Simulation summary

formula & symmetry & measured & method & result \\
\hline
monoclinic TaZr$_2$C$_2$ & C2/c, #15 & - & DFT (r2SCAN) & mass density 8.71 g/cm3; energy of cohesion 7.73 eV per atom; density of states at the Fermi level 0.32 per eV per atom \\
hexagonal InMo$_2$N & P6$_3$/mmc, #194 & - & DFT (r2SCAN) & mass density 8.80 g/cm3; ΔE vs. competing phases 235 meV/atom; energy of cohesion 4.67 eV per atom; density of states at the Fermi level 0.58 per eV per atom \\
Sr2MnRuO6 & I4/m & - & DFT (r2SCAN) & mass density 5.99 g/cm3; ΔE vs. competing phases 11 meV/atom; energy of cohesion 5.35 eV per atom; density of states at the Fermi level 0.08 per eV per atom \\
hexagonal tungsten disilicide & P6$_2$22, #180 & density = 10.12 g/cm³ (CrSi2 type (C40), X-ray density) & DFT-PBEsol & mass density 9.99 g/cm3; density of states at the Fermi level 0.02 per eV per atom \\
tetragonal ThGeTe & I4/mmm, #139 & ThGeTe (tetragonal): density = 8.97 g/cm³ (powder, X-ray density) & r2SCAN+rVV10 & mass density 8.84 g/cm3; ΔE vs. competing phases 9 meV/atom; energy of cohesion 5.46 eV per atom; density of states at the Fermi level 0.20 per eV per atom \\
CrB-type YSi & Cmcm & density = 4.53 g/cm³ (X-ray) & DFT (r2SCAN) & mass density 4.47 g/cm3; ΔE vs. competing phases -77 meV/atom; energy of cohesion 5.30 eV per atom; density of states at the Fermi level 0.47 per eV per atom \\
cubic ZnAg$_2$Mg & Fm$\bar{3}$m, #225 & - & r2SCAN+rVV10 & mass density 7.78 g/cm3; ΔE vs. competing phases 3 meV/atom; energy of cohesion 2.59 eV per atom; density of states at the Fermi level 0.25 per eV per atom \\
rhombohedral AlInZn$_3$O$_6$ & R3m, #160 & - & DFT (r2SCAN) & mass density 5.73 g/cm3; ΔE vs. competing phases 33 meV/atom; energy of cohesion 4.55 eV per atom \\